DFT results

r2SCAN predicts that Ag2F3 (R-3c) has a 4d-projected local density of states at the Fermi level per eV per silver atom of 0.99 and a 2p-projected local density of states at the Fermi level per eV per fluorine atom of 0.34. r2SCAN+rVV10 predicts that Ga2TeS2 (Cc) has a formation energy relative to the convex hull of 53 meV per atom, a crystal binding energy relative to isolated atoms of 3.58 eV per atom, a D_calc of 4.34 g/cm3 and a formation energy E_f calculated with spin–orbit coupling (SOC) of -0.633 eV per atom.